Computed values

Compound	Symmetry	Case	Functional	Calculated Eg [eV]
PtNi6Ge	P-6m2	no spin	DFT (LDA)	0.00
Ca₂GeS₄	P2₁/m, No. 11	+1.2% [001] uniaxial strain	revPBE0	4.10